First-principles data

Crystal & Symmetry & System & Theory & Result \\
\hline
Sc3Ti13C8 & P-3m1 & - & DFT (r2SCAN) & heat of formation -0.7 eV per atom \\
Na$_2$ZnF$_4$ & Fd$\bar{3}$m, #227 & - & DFT (r2SCAN) & total magnetic moment per atom 0.0 μ_B/atom \\
PdGaGeIr$_2$SiTe$_3$ & P2$_1$/c, #14 & - & rev-vdW-DF2 & heat of formation -0.4 eV per atom \\
monoclinic GaAlO$_3$ & C2/m, #12 & - & r2SCAN+rVV10 & crystallographic density D$_x$ 4.92 g/cm^3; energy above the lowest-energy combination of other phases 6 meV/atom; atomization energy per atom 5.82 eV per atom \\
Ba$_2$BiO & I4/mcm, #140 & (100) face & DFT (r2SCAN) & molecular NH$_3$ adsorption energy (DFT, r2SCAN) -0.62 eV \\
Mn$_4$Fe$_3$CuAs$_4$ & Pm, #6 & - & DFT (r2SCAN) & max. atomic moment 3.93 μB; net magnetization 0.20 T; spin polarization ratio at the Fermi energy (absolute value) 5 % \\
CsLiB$_2$C$_{14}$ & Pmmm, #47 & - & DFT (LDA) & crystallographic density D$_x$ 2.64 g/cm^3; energy above the lowest-energy combination of other phases 32 meV/atom; DOS at E$_F$ 0.03 per eV per atom \\
Ca$_7$Cu$_8$NiO$_{16}$ & Fmm2, #42 & - & hybrid DFT (HSE06) & total magnetic moment per atom 0.0 μ_B/atom \\
CsCl-type LuPd & Pm-3m & (221) surface & r2SCAN+rVV10 & WF 3.4 eV \\
Ba$_2$Nb$_2$O$_7$ & Pnma, #62 & - & r2SCAN+rVV10 & total magnetic moment per atom 0.0 μ_B/atom \\
TaI$_2$Cl$_2$ & Immm, #71 & - & r2SCAN+rVV10 & calculated min. direct gap 1.36 eV \\
scheelite gadolinium arsenate & - & - & hybrid DFT (HSE06) & calculated E$_{gap}$ 6.1 eV \\
ScZr$_3$Fe$_2$Al$_6$ & R3m, #160 & (01$\bar{1}$2) face & DFT (r2SCAN) & surface energy 1.7 J/m2 \\
LiAgMg$_3$Ge$_2$S$_8$ & P$\bar{4}$, #81 & - & hybrid DFT (HSE06) & calculated E$_{gap}$ 3.0 eV \\
Ba$_3$Ge$_2$Se$_2$ & P2/c, #13 & - & hybrid DFT (HSE06) & calculated min. direct gap 0.88 eV; calculated E$_{gap}$ with SO coupling 0.83 eV \\
Ca2AgTaO6 & P21/m & - & the study of doping limits (r2SCAN, against HSE06's band edges) & n-type doping limit below the CBM -0.77 eV; p-type Fermi-level pinning energy above the valence-band maximum 1.34 eV \\